Computed values

Task: estimate the DFT-r2SCAN result for an O atom (bonded to 2 Ga and 1 Zn; 2.57 Å from the defect) at interstitial H (charge -1; as H on metal; nearest metals Zn at 1.7 Å, Ga at 1.8 Å, Zn at 2.2 Å, Ga at 2.9 Å and Ga at 3.1 Å) in reduced-density amorphous InGaZnO₄ (ρ = 5.53 g cm⁻³) (remark: such values missed their lab check; a learned potential made the glass; usually not the lowest form at this charge).
Answer: electric quadrupole coupling constant C_Q of the O-17 nucleus 4.34 MHz and EFG tensor asymmetry 0.46

Q: What does LAK on r2SCAN geometries give for an O atom (bonded to 3 In and 1 Zn at 1.95 to 2.25 Å) in amorphous In-Ga-Zn oxide (In:Ga:Zn = 4:1:1) (defect-free, quenched sample 1) (remark: such values missed their lab check; a learned potential made the glass)?
A: The electric quadrupole coupling constant C_Q of the O-17 nucleus is -1.77 MHz.

Q: What does DFT-r2SCAN give for an O atom (bonded to 1 In, 1 Ga and 1 Zn at 1.80 to 2.08 Å) in a-InGaZnO (In:Ga:Zn = 2:2:1) (melt-quench model no. 2, without defects) (remark: such values missed their lab check; a learned potential made the glass)?
A: The electric quadrupole coupling constant C_Q of the O-17 nucleus is 5.03 MHz and the EFG tensor asymmetry is 0.22.

Task: estimate the HSE06 on r2SCAN geometries result for an O atom (bonded to 4 In; 3.34 Å from the defect) at an O vacancy holding one H (charge +1; as H on metal; the missing O was bonded to 2 In and 1 Ga; nearest metals In at 1.9 Å, In at 2.1 Å, Ga at 2.6 Å, Ga at 3.1 Å and Ga at 3.3 Å) in amorphous ternary oxide containing indium and gallium in a mole ratio of 2 to 1 (remark: such values missed their lab check; a learned potential made the glass).
Answer: electric quadrupole coupling constant C_Q of the O-17 nucleus -2.18 MHz

Q: What does HSE06 on r2SCAN geometries give for an O atom (bonded to 1 In, 1 Ga and 2 Zn; 2.81 Å from the defect) at interstitial H (charge -1; as a hydroxyl; nearest metals Ga at 2.4 Å, Ga at 2.6 Å, Zn at 2.6 Å, In at 2.7 Å and In at 2.8 Å) in amorphous In-Ga-Zn oxide (In:Ga:Zn = 5:1:3) (remark: such values missed their lab check; a learned potential made the glass; it may ionize in a larger cell; metals trap two of the electrons, and in HSE06 such forms are almost never as stable as charge +1; includes a lasting rearrangement of the glass)?
A: The electric quadrupole coupling constant C_Q of the O-17 nucleus is 3.57 MHz.

Task: estimate the r2SCAN with semicore states result for an O atom (bonded to 3 Ga at 1.85 to 1.91 Å) in amorphous ternary oxide containing indium and gallium in a mole ratio of 1 to 1 (melt-quench model no. 2, without defects) (remark: such values missed their lab check; a learned potential made the glass).
Answer: electric quadrupole coupling constant C_Q of the O-17 nucleus 5.95 MHz

Q: What does HSE06 on r2SCAN geometries give for an O atom (bonded to 3 Ga; 2.56 Å from the defect) at interstitial H (charge -1; as H on metal; nearest metals Ga at 1.5 Å, Zn at 2.6 Å, Ga at 3.0 Å, Ga at 3.0 Å and Ga at 3.1 Å) in amorphous In-Ga-Zn oxide (In:Ga:Zn = 1:3:2) (remark: such values missed their lab check; a learned potential made the glass; usually not the lowest form at this charge)?
A: The electric quadrupole coupling constant C_Q of the O-17 nucleus is 5.16 MHz.

Q: What does HSE06 on r2SCAN geometries give for an O atom (bonded to 3 In and 1 Zn; to 2 In and 1 Zn without the defect; 3.61 Å from the defect) at interstitial H (charge -1; as a hydroxyl; nearest metals In at 2.5 Å, Zn at 2.6 Å, In at 2.7 Å, In at 2.9 Å and In at 2.9 Å) in amorphous ternary oxide containing indium and zinc in a mole ratio of 2 to 1 (remark: such values missed their lab check; a learned potential made the glass; it may ionize in a larger cell; metals trap two of the electrons, and in HSE06 such forms are almost never as stable as charge +1; includes a lasting rearrangement of the glass)?
A: The electric quadrupole coupling constant C_Q of the O-17 nucleus is -2.57 MHz.

Q: What does HSE06 on r2SCAN geometries give for an O atom (bonded to 1 In, 1 Ga and 2 Zn; 2.82 Å from the defect) at an O vacancy holding two H (charge 0; as two H on metals; the missing O was bonded to 1 In, 1 Ga and 2 Zn; nearest metals Ga at 1.8 Å, Zn at 1.8 Å, Zn at 2.5 Å, In at 2.9 Å and Zn at 3.5 Å) in a-InGaZnO (In:Ga:Zn = 1:3:6) (remark: such values missed their lab check; a learned potential made the glass; includes a lasting rearrangement of the glass)?
A: The electric quadrupole coupling constant C_Q of the O-17 nucleus is 2.77 MHz.

Q: What does DFT-r2SCAN give for an O atom (bonded to 2 In and 2 Zn at 2.00 to 2.16 Å) in amorphous ternary oxide containing indium and zinc in a mole ratio of 1 to 3 (melt-quench model no. 1, without defects) (remark: such values missed their lab check; a learned potential made the glass)?
A: The electric quadrupole coupling constant C_Q of the O-17 nucleus is -1.24 MHz and the EFG tensor asymmetry is 0.84.

Q: What does HSE06 on r2SCAN geometries give for an O atom (bonded to 2 In and 2 Zn; 3.54 Å from the defect) at an O vacancy (charge 0; the missing O was bonded to 2 In and 2 Zn; nearest metals Zn at 1.6 Å, Zn at 1.7 Å, In at 1.9 Å, In at 2.6 Å and Ga at 3.4 Å) in amorphous In-Ga-Zn oxide (In:Ga:Zn = 2:1:2) (remark: such values missed their lab check; a learned potential made the glass; the sign means little, as η is near 1)?
A: The electric quadrupole coupling constant C_Q of the O-17 nucleus is -1.14 MHz.

Task: estimate the LAK on r2SCAN geometries result for an O atom (bonded to 3 Ga; 3.55 Å from the defect) at interstitial H (charge +1; as a hydroxyl; nearest metals Ga at 2.4 Å, Zn at 2.4 Å, Ga at 2.6 Å, Ga at 3.1 Å and Ga at 3.2 Å) in amorphous ternary oxide containing gallium and zinc in a mole ratio of 5 to 1 (remark: such values missed their lab check; a learned potential made the glass).
Answer: electric quadrupole coupling constant C_Q of the O-17 nucleus 5.76 MHz

Q: What does LAK on r2SCAN geometries give for an O atom (bonded to 3 Ga; 3.10 Å from the defect) at interstitial H (charge -1; as H on metal; nearest metals Ga at 1.7 Å, Ga at 1.8 Å, Ga at 2.6 Å, Ga at 3.2 Å and Ga at 3.4 Å) in Ga₂O₃ in the amorphous state (remark: such values missed their lab check; a learned potential made the glass; usually not the lowest form at this charge)?
A: The electric quadrupole coupling constant C_Q of the O-17 nucleus is 4.39 MHz.

Task: estimate the DFT-r2SCAN result for an O atom (bonded to 2 In, 1 Ga and 1 Zn; 3.29 Å from the defect) at interstitial H (charge +1; as a hydroxyl; nearest metals In at 2.6 Å, Ga at 2.6 Å, In at 2.7 Å, Ga at 2.8 Å and In at 2.8 Å) in a-InGaZnO (In:Ga:Zn = 2:1:1) (remark: such values missed their lab check; a learned potential made the glass).
Answer: electric quadrupole coupling constant C_Q of the O-17 nucleus 2.57 MHz and EFG tensor asymmetry 0.89

Task: estimate the HSE06 on r2SCAN geometries result for an O atom (bonded to 3 Ga at 1.86 to 1.94 Å) in amorphous In-Ga oxide (In:Ga = 1:2) (defect-free, quenched sample 2) (remark: such values missed their lab check; a learned potential made the glass).
Answer: electric quadrupole coupling constant C_Q of the O-17 nucleus 5.45 MHz

Task: estimate the DFT-r2SCAN result for an O atom (bonded to 2 In and 2 Zn; 2.87 Å from the defect) at an O vacancy (charge +2; the missing O was bonded to 2 In and 2 Zn; nearest metals Zn at 2.3 Å, In at 2.5 Å, Zn at 2.6 Å, In at 3.1 Å and In at 3.3 Å) in amorphous In-Ga-Zn oxide (In:Ga:Zn = 4:2:3) (remark: such values missed their lab check; a learned potential made the glass).
Answer: electric quadrupole coupling constant C_Q of the O-17 nucleus 4.00 MHz and EFG tensor asymmetry 0.70

Task: estimate the LAK on r2SCAN geometries result for an O atom (bonded to 3 In and 1 Zn; 3.17 Å from the defect) at an O vacancy holding one H (charge -1; as H on metal; the missing O was bonded to 3 In and 1 Ga; nearest metals Ga at 2.3 Å, In at 2.3 Å, In at 2.4 Å, In at 2.5 Å and Zn at 3.1 Å) in a-InGaZnO (In:Ga:Zn = 1:2:1) (remark: such values missed their lab check; a learned potential made the glass; it may ionize in a larger cell; metals trap two of the electrons, and in HSE06 such forms are almost never as stable as charge +1; includes a lasting rearrangement of the glass; the sign means little, as η is near 1).
Answer: electric quadrupole coupling constant C_Q of the O-17 nucleus -2.08 MHz

Task: estimate the LAK on r2SCAN geometries result for an O atom (bonded to 3 In and 1 Zn; 2.62 Å from the defect) at interstitial H (charge -1; as H on metal; nearest metals In at 1.8 Å, Zn at 1.9 Å, In at 2.5 Å, In at 2.8 Å and Zn at 2.8 Å) in amorphous In-Zn oxide (In:Zn = 1:1) (remark: such values missed their lab check; a learned potential made the glass; usually not the lowest form at this charge).
Answer: electric quadrupole coupling constant C_Q of the O-17 nucleus 2.27 MHz

Q: What does DFT-r2SCAN give for an O atom (bonded to 3 In at 2.05 to 2.08 Å) in a-InGaZnO (In:Ga:Zn = 10:1:1) (melt-quench model no. 4, without defects) (remark: such values missed their lab check; a learned potential made the glass)?
A: The electric quadrupole coupling constant C_Q of the O-17 nucleus is 5.01 MHz and the EFG tensor asymmetry is 0.10.

Q: What does r2SCAN with semicore states give for an O atom (bonded to 3 In and 1 Zn at 1.93 to 2.27 Å) in a-InGaZnO (In:Ga:Zn = 3:2:1) (melt-quench model no. 2, without defects) (remark: such values missed their lab check; a learned potential made the glass)?
A: The electric quadrupole coupling constant C_Q of the O-17 nucleus is -1.64 MHz.

Q: What does LAK on r2SCAN geometries give for an O atom (bonded to 1 In, 1 Ga and 1 Zn at 1.81 to 2.15 Å) in a-InGaZnO (In:Ga:Zn = 1:1:4) (melt-quench model no. 3, without defects) (remark: such values missed their lab check; a learned potential made the glass)?
A: The electric quadrupole coupling constant C_Q of the O-17 nucleus is 4.33 MHz.